With DFT (r2SCAN), we obtain for Ti3GeCN (P-3m1) an electrons per atom (filled shells, Ti 3d) of 2.7, a band centre from the Fermi level (filled shells, Ti 3d) of -3.07 eV, an electrons per atom (filled shells, Ge 4s) of 1.5, a band centre from the Fermi level (filled shells, Ge 4s) of -8.92 eV, an electrons per atom (filled shells, Ge 4p) of 2.9 and a band centre from the Fermi level (filled shells, Ge 4p) of -3.46 eV.